tetragonal Na4Mg3CdZn4Al4S16 (I-4)
functional: r2SCAN
strain at the best match to InP(001) that keeps its symmetry: 0.6 %
smallest cell that fits InP(001) within 2%: 70 Å²
strain at the best simple match to InP(001) that keeps its symmetry: 0.6 %
strain at the best simple match to InP(001): 0.6 %